DFT results

Calculations on LiAgF2 (space group P63/mmc) with HSE06 hybrid DFT yield an atomic volume of 11.3 Å^3/atom.